DFT results

GLLB-SC run on Mo4S3TeSe4 (Pm, #6) finished: theoretical band gap E_g = 1.1 eV
PBE run on NaBiSeTe(11-20) (R3m, #160), 8.7 Å film finished: ionization potential (IP) = 4.9 eV
r²SCAN+D3(BJ) run on Al3P2As(100) (Pmn2_1, #31), 9.9 Å film (remark: doubtful: it includes the strain energy of another functional's geometry) finished: E_surf = 1.1 J/m^2
PBE run on silver(I,III) oxide (AgO) (P4_2/mmc, #131), neutral H_i, 32-atom cell, O-rich finished: formation energy = -0.4 eV
PBEsol run on WMoGeSi3 (Cm, #8) finished: ΔH_f = -0.4 eV per atom
SevenNet-0 (machine-learned potential) run on L11 PtCu(10-10), 6.3 Å film finished: E_surf = 1.8 J/m^2
LAK run on Si2CGe (P3m1, #156), P_Ge, 25% P finished: density of states within about 0.4 eV of the Fermi energy = 0.215 states/eV per atom
rev-vdW-DF2 run on BN (P-6m2), C substituting for N (site 2 of 2), 1 in 18 finished: ΔE_sub = 4.4 eV